DFT results

## BiLuO₆Sr₂(001) surface [#14]
r²SCAN+rVV10 results
γ_surf: 1.4 J/m²

## CaCu5-type Pt₅Sr(202̄1) surface
r²SCAN+rVV10 results
γ_surf: 1.9 J/m²

## InO₆SbZn₂(21̄1̄6) surface [#146]
r²SCAN results
remark: may be polar
γ_surf: 1.5 J/m²

## PZr₃(510) surface [#86]
r²SCAN results
γ_surf: 1.9 J/m²